According to r²SCAN+SOC + Boltzmann transport with a constant mean free path, cubic MgHg (Pm-3m, #221) (r2SCAN structure) (remark: not checked against measurements) has a three-axis-averaged transverse orbital Δρ/ρ(0) at Bℓ = 100 T nm (ℓ the mean free path) of 1.3 %, a three-axis-averaged transverse orbital Δρ/ρ(0) at Bℓ = 1000 T nm (ℓ the mean free path) of 37 %, an ordinary (orbital) longitudinal magnetoresistance averaged over three axes at a field–mean-free-path product of 100 T nm of 0.56 % and an ordinary (orbital) longitudinal magnetoresistance averaged over three axes at a field–mean-free-path product of 1000 T nm of 18 %.
At the r²SCAN ΔSCF level, an O atom (neighbours Zn at 1.93 Å (which has 4 O), Ga at 1.96 Å (4 O), Zn at 2.01 Å (5 O), In at 2.21 Å (6 O); 2.51 Å from the defect) at interstitial H (charge -1; as H on metal; nearest metals Ga at 1.7 Å, Zn at 1.7 Å, Zn at 2.8 Å, Ga at 3.1 Å and Zn at 3.2 Å) in InGaZnO4 in the amorphous phase (remark: not checked against measurements; a learned potential made the glass; usually not the lowest form at this charge; without the cell's charged background, about 0.2 eV higher per unit of positive charge) shows an O 1s core-level binding energy shift relative to the O average in the defect-free film of -0.52 eV.
According to r²SCAN with HSE06 band edges, C on Y's site in YAG (Y3Al5O12) (Ia-3d) (remark: this method missed its lab check on levels) has a ZPL energy for hole capture by the 0 charge state of 3.35 eV, a reorganization energy for hole capture by the q = 0 defect of 2.13 eV, an average vibrational quantum for hole capture by a center of charge 0 of 80 meV, a Huang–Rhys factor (lower bound) for hole capture in the 0 charge state of 26.7, a crossing-point barrier for nonradiative multiphonon hole capture by the center in charge state 0 of 0.17 eV and an emission FWHM at 300 K for hole capture in charge state 0 of 1.02 eV.
According to RPBE//rev-vdW-DF2, the reaction Mo(C6H6)2* → Mo(cyclo[CCHCHCHCHCH])(C6H6)* + H* on Mo(110) precovered with 4.6 H per nm² (1.75 nm² cell) has a transition-state energy relative to the adsorbed reactant of 0.82 eV and a change in transition-state energy from the clean surface, with both energies relative to the gas of 0.17 eV.
According to harmonic transition-state theory on r²SCAN+rVV10//rev-vdW-DF2, the reaction RhCl(PF3)2* → RhCl(PF3)* + PF3* on Rh(111) precovered with 6.4 Cl per nm² (1.57 nm² cell) (remark: the same calculation in rev-vdW-DF2 missed its lab check on clean surfaces' barriers; the saddle has no imaginary mode on a rigid slab; any barrier to entering the layer is left out; the saddle is mainly another motion than the bond's breaking; the slab's lower magnetic state isn't used; may be too fast, as any rise to the separated fragments isn't counted) has a log10 of the reactive sticking coefficient at 300 °C, neglecting site blocking by the layer of -0.1.
According to HSE06 on r²SCAN+rVV10 geometries, wurtzite GaN with Be on 12.5% of the cation sites and compensating vacancies on 4.17% of the N sites (stress-free, one quasi-random Ga42Be6N46 cell, lowest unconstrained path found for polarization reversal in 48 formula units) (remark: not checked against measurements) has a barrier height for polarization switching of 91.1 meV per formula unit.
According to r2SCAN, an In atom (bonded to 6 O; 2.84 Å from the defect) at interstitial H (charge -1; as a hydroxyl; nearest metals Zn at 2.3 Å, In at 2.5 Å, Zn at 2.5 Å, In at 2.6 Å and Ga at 2.7 Å) in amorphous InGaZnO_x (In/Ga/Zn molar ratio 2/1/2) (remark: not checked against measurements; a learned potential made the glass; it may ionize in a larger cell; metals trap two of the electrons, and in HSE06 such forms are almost never as stable as charge +1; includes a lasting rearrangement of the glass; without the cell's charged background, about 0.2 eV higher per unit of positive charge; with the core hole its sign may differ) has an initial-state ΔBE(In 1s) vs. the In mean in the defect-free film of 0.17 eV and an In 1s binding energy shift in the initial-state approximation, relative to the same atom without the defect of 0.12 eV.
At the PBEsol level, the band of the Si-H stretch of SiH3 bonded to N (2 modes per cell) at the reacting site after the step N-H* + SiH3(NiPr2) → N-SiH3* + HNiPr2 on β-Si3N4(0001) with 6.0 NH2 and 6.0 NH per nm² (1.5 nm² cell) (remark: not checked against measurements; the product may have lower forms; rough, from few k-points) shows a total in-plane IR intensity per cell (both components added) of 210 km/mol.
According to HSE06 ΔSCF, the mean line of the regular Si atoms inside the amorphous Si3N4 in a stack of amorphous Al2O3 on amorphous Si3N4 (remark: one small model of the interface) has a Si 2p BE vs. amorphous Si3N4 VBM (calibrated to one measured line) of 100.40 eV.
At the ωB97M-V//ωB97X-D3(BJ) level, the gas-phase ion-pair dissociation e⁻ + AsHF → AsF⁺ + H⁻ + e⁻ (remark: not checked against measurements) shows a 0 K thermochemical threshold energy of 11.25 eV.
At the r²SCAN + Landauer transport level, an interstitial fluorine impurity at a Σ5 [001](210) symmetric tilt boundary in RuAl (CsCl structure) (2.51 solute atoms per nm²) (remark: this method missed its lab check on pure metals' clean boundaries; the solute changed the boundary's structure; may not be converged) shows a RA_doped − RA_clean of 0.21 fΩ m², a resistance–area product (RA) of 2.02 fΩ m², a mean electron reflectance of 72.9 % and an area-normalized Landauer conductance of 0.3620 ×10¹⁵ S/m².
According to r²SCAN on r²SCAN+rVV10 geometries, one HCl molecule in amorphous SiO2 with one OH group per six Si atoms (Si36O75H6 model) (remark: not checked against measurements; the glass is a bond-switching model; in some cells the top is approximate, as no saddle converged, or a lower path may be missing) has a median permeation activation energy E_P (5 cells, maximum along the most favorable pathway through the glass, measured from the free gas) of 1.00 eV and an energy barrier for diffusion along the easiest path through the glass (highest point minus lowest-energy site, median of 5 supercells) of 1.19 eV.
At the r²SCAN+rVV10 level, ZnCl2 adsorbed on hydroxylated α-cristobalite SiO2(101) with 4.9 single Si–OH groups per nm² (coverage 0.61 per nm², intact) shows a shortest adsorbate–surface Zn–O distance of 2.12 Å, a shortest O-H···Cl hydrogen bond length, from surface H to acceptor Cl of 2.12 Å and a largest Zn-Cl bond length change upon adsorption of 0.109 Å.
According to transition-state theory on optB88-vdW//r²SCAN+rVV10, the reaction Ge-H* + HfCl4 → Ge-HfCl3* + HCl on Si0.5Ge0.5(100)-(2×1) slab with one H adsorbed on each atom of the surface dimers (1.22 nm² cell, gas at 10 Pa) (remark: r2SCAN+rVV10 missed its lab check on sticking probabilities; one random arrangement of the alloy; with estimated vibrations) has a log10 of the surface reaction rate constant relative to the adsorbed state, k in s⁻¹, T = 250 °C of -0.4.
According to r²SCAN+rVV10, one Kr atom in Si36N22C28H54 model of a-SiCN:H at 39 at% H (at one cell's bottleneck, centred 1.34 Å from the nearest atom of the undisturbed glass, closest contact Kr to H 2.40 Å, at the transition state) (remark: the glass is a bond-switching model) has a net Bader charge of the krypton atom of 0.00 e, a maximum host-atom displacement of 2.40 Å and a ΔE_strain of the amorphous host of 1.30 eV.
At the HSE06 on r²SCAN geometries level, an O atom (bonded to 1 In, 1 Ga and 2 Zn at 1.98 to 2.42 Å) in amorphous InGaZnO_x (In/Ga/Zn molar ratio 1/2/1) (defect-free, quenched sample 3) (remark: such values missed their lab check; a learned potential made the glass) shows a ¹⁷O C_Q of -2.78 MHz.
At the rev-vdW-DF2//r²SCAN+rVV10 level, the reaction Zn* + F* + Zn(C2H5)2(g) → Zn(C2H5)* + ZnF(C2H5)(g) at a top Zn atom (originally bonded to 5 F) on ZnF2(110) (1.65 nm² cell) (remark: not checked against measurements; a state may be metastable) shows a reaction energy of the ligand's uptake of 0.72 eV.
At the r²SCAN ΔSCF on r²SCAN+rVV10 geometries level, an N atom (bonded to 2 C and Ta; one of 2 alike) of intact adsorbed Ta(NMe2)5 on clean (0001) surface of ruthenium (coverage 0.99 per nm²) (remark: not checked against measurements; at best metastable, as a reacted form is lower; the hole is probably overscreened in this small cell; a charge-transfer final state, so the main line may lie higher) shows a core-level N 1s binding-energy shift (relative to N bonded to 2 C and Ta in gaseous Ta(NMe2)5, 1.44, 1.45 and 2.03 Å from its heavy neighbours, after adding the adsorbate-free surface's work function) of 0.09 eV and a final-state (screening) part of the N 1s shift (relative to N bonded to 2 C and Ta in gaseous Ta(NMe2)5, 1.44, 1.45 and 2.03 Å from its heavy neighbours, after adding the adsorbate-free surface's work function) of -1.76 eV.
According to ωB97M-V//ωB97X-D3(BJ), the gas-phase dissociative ionization e⁻ + ZrF4(OMe2) → ZrF4⁺ + Me2O + 2 e⁻ (remark: not checked against measurements) has a 0 K thermochemical threshold energy of 14.68 eV.
According to r²SCAN+rVV10//rev-vdW-DF2, the reaction H2* + Cl* → HCl* + H* on Si/Ti-terminated C54-TiSi2(131) (axes a < b < c) (remark: the same calculation in rev-vdW-DF2 missed its lab check; freeing the products takes more than this barrier; a reactant or product has no intact minimum) has an activation energy relative to the separately adsorbed reactants of 1.61 eV.
At the ωB97X-D3(BJ) level, the product complex of the gas-phase protolysis Pt(MeCp)(CH3)3 + HCl → Pt(CH3)3Cl + MeCpH (singlet; MeCpH: 1-methylcyclopentadiene) shows a Pt–C distance (bond broken in the reaction) of 2.46 Å, a Mayer bond order of the reaction's scissile Pt–C bond of 0.47, a H–Cl distance (bond broken in the reaction) of 5.09 Å, a Mayer bond order of the reaction's scissile H–Cl bond of 0.00, a distance between the Pt and Cl atoms that become bonded in the reaction of 2.38 Å and a Mayer bond order of the Pt–Cl bond formed in the reaction of 0.68.
At the PBEsol (partly with r²SCAN force constants) + T-matrix and Boltzmann transport level, C at the N position in 2H-aluminium nitride (charge -1, no free-carrier scattering, averaged over directions) (remark: the same calculation in r2SCAN missed its lab check on dopants that give free carriers; the defect's scattering is probably a little low; the change in the bonds probably reaches beyond the atoms calculated) shows a defect concentration for a 10% reduction in lattice thermal conductivity at 300 K of 6.8e+19 per cm³.
At the scalar-relativistic r²SCAN level, an isolated pair of neutral Ru and Ba atoms (lowest electronic state found, positive if the Ba end is positive) shows a dipole moment with the atoms 1.4 Å apart of 0.18 D, a dipole moment with the atoms 1.5 Å apart of 0.52 D, a dipole moment with the atoms 1.6 Å apart of 0.98 D, a dipole moment with the atoms 1.8 Å apart of 2.08 D, a dipole moment with the atoms 2 Å apart of 3.21 D and a dipole moment with the atoms 2.2 Å apart of 5.86 D.
According to PBEsol + Boltzmann transport with a constant relaxation time, AuCu3-type YTl3 (r2SCAN structure) (remark: the same calculation in r2SCAN missed its lab check on Hall coefficients for a constant mean free path; the mean Hall coefficient's sign depends on the scattering that is assumed) has an ordinary R_H (295 K, B → 0) of -2.88 ×10⁻¹⁰ m³/C.
At the HSE06 on r²SCAN geometries level, Si3Ge (P-4m2) with N on 12.5% of the Ge sites (1.5×10²¹ cm⁻³) (ordered alloy, periodic array of neutral dopants, at the undoped r2SCAN lattice, site symmetry m, no spin-orbit coupling) (remark: not checked against measurements; another form is close in energy, and other methods may prefer it) shows an energy of the conduction valley at 0.33 of the way from Γ to Z relative to the band edge (undoped host) of 0.180 eV.
At the r²SCAN+rVV10 level, a perovskite SrTiO3 supercell of 8 formula units with 1 Ti replaced by In and 1 H added interstitially (lowest arrangement found, stress-free, space group P1) (remark: not checked against measurements) shows a maximum O displacement from the ideal position of 0.63 Å, a mean bond distance around H of 0.990 Å, a minimum H bond distance d_min of 0.990 Å and an effective coordination number (ECoN) of H of 1.
According to r²SCAN+rVV10, the reaction Cl* + H* → HCl(g) (recombinative desorption) with one atom from each of two neighbouring top atoms that aren't dimerised (GeH-Cl and SnH-H) on H/Ge(001)-(2×1), H-covered everywhere but the reaction site (2.56 nm² cell) has a d(Cl–H) at the TS (bond formed) of 1.39 Å, a R(Sn-H) in the transition-state geometry, bond broken of 2.24 Å, a R(Ge-Cl) in the transition-state geometry, bond broken of 2.85 Å and a lower bound on the imaginary frequency of the transition state of 221 1/cm.
At the r²SCAN on PBEsol geometries level, randomly placed Cl atoms on N sites in HfN (Fm-3m) (2.9 per 100 lattice sites, or 6% of the N sites) shows a g(E_F), electronic density of states per atom at the Fermi level of 0.31 states/(eV atom).
At the LAK on r²SCAN geometries level, an O atom (bonded to 2 Ga and 1 Zn; to 1 Ga and 2 Zn without the defect; 2.75 Å from the defect) at interstitial H (charge -1; as H on metal; nearest metals Zn at 1.6 Å, Zn at 1.7 Å, Zn at 2.4 Å, Zn at 2.8 Å and Ga at 3.5 Å) in non-crystalline Ga-Zn oxide of metal composition Ga:Zn = 2:1 (remark: such values missed their lab check; a learned potential made the glass; usually not the lowest form at this charge; includes a lasting rearrangement of the glass) shows a ¹⁷O C_Q of 4.49 MHz.
According to PBEsol, polar orthorhombic (Pca21) HfO2 with uncompensated vacancies on 1.56% of the O sites ((111) film at +2% biaxial strain, Hf32O63 cell, uniform polarization reversal with oxygen crossing the cation planes, through Pbcm) (remark: the same calculation in r2SCAN+rVV10 missed its lab check; real films switch at far lower fields) has an intrinsic coercive field from the maximum slope of the switching path, forward of 17.9 MV/cm and an intrinsic switching field from the maximum slope of the energy path, backward of 17.8 MV/cm.
At the rev-vdW-DF2 level, the elementary step SiCl3OH* → SiCl2OH* + Cl* on Si-terminated MoSi2(10-11) (hexagonal phase) (remark: this method missed its lab check) shows a transition-state energy relative to the adsorbed reactant of 0.94 eV and a transition-state energy referenced to the vapor-phase reactant of 0.38 eV.
According to r²SCAN+rVV10, initially clean MgO(100) with 11.4 adsorbed HCl molecules per nm² (1.41 nm² cell) (remark: a rebuilt layer, which a real surface needn't reach; from a provisional projection) has a mean ICOHP of the intact O–Mg back bonds before modification, for surface O bonded to 1 H of the added atoms of -1.45 eV and a final-state average ICOHP of the unbroken back bonds to Mg of surface O atoms having 1 added H neighbors of -1.22 eV.